DFT results

| formula | symmetry | method | plasma frequency ω$_p$ [eV] | Fermi-surface rms average of v$_F$ [×10⁵ m/s] | ρλ [×10⁻¹⁶ Ω m²] | ω$_p$,min [eV] | maximum plasma frequency [eV] | ρ$_{0λ}$ along the best axis [×10⁻¹⁶ Ω m²] |
|---|---|---|---|---|---|---|---|---|
| Ta$_6$Cr$_3$Fe$_3$C$_2$ | No. 44 | r2SCAN | 1.22 | 1.49 | 55.5 | 1.14 | 1.33 | 45.8 |
| Y3Co3Al | Cmcm | r2SCAN | 2.52 | 2.94 | 25.5 | 1.82 | 3.33 | 15.6 |